Within r2SCAN meta-GGA, RbAg5Se3 [P4/nbm, no. 125] (r2SCAN structure) (remark: its Fermi surface is small, so slight doping could change this greatly) is found to have a ballistic conductance per area (across the (001) plane) of 0.0113 ×10¹⁵ S/m², a ballistic conductance per area (across the (100) plane) of 0.0186 ×10¹⁵ S/m², a ballistic conductance per area (across the (110) plane) of 0.0182 ×10¹⁵ S/m², a ballistic conductance per area (across the (101) plane) of 0.0175 ×10¹⁵ S/m² and a ballistic conductance per area (across the (111) plane) of 0.0176 ×10¹⁵ S/m².
The reaction Ru(EtCp)2 → C14H17Ru* + H* (by C-H scission; Ru(EtCp)2 = bis(ethylcyclopentadienyl)ruthenium) at a full inhibitor layer of acetic acid (bound by AcOH → C2H3O2* + ½ H2; 6.8 per nm²), less one molecule per cell, on bare Co(0001) (1.47 nm² cell, gas at 10 Pa) was studied in transition-state theory on r²SCAN+rVV10 (remark: not checked against measurements; with estimated vibrations), where its Arrhenius activation energy of the reaction from the adsorbed state (250 °C) equals 1.13 eV, its log10 of the prefactor of the reaction from the adsorbed state in s⁻¹ (250 °C) equals 13.1, its log10 of the rate constant of the reaction from the adsorbed state in s⁻¹ (250 °C) equals 2.2, its log10 of the reverse rate constant in s⁻¹ (250 °C) equals 5.8 and its log10 of the reaction probability per collision (250 °C) equals -13.5.